Calculated properties

| Formula | Symmetry | Functional | Remark | ΔH_mix relative to Sr2OTe (Cmcm) and Sr2OSe (Cmcm) [meV/atom] |
|---|---|---|---|---|
| Sr4O2TeSe | Amm2 | GAM | doubtful: the cell and its end members may not have kept one structure | 7.867 |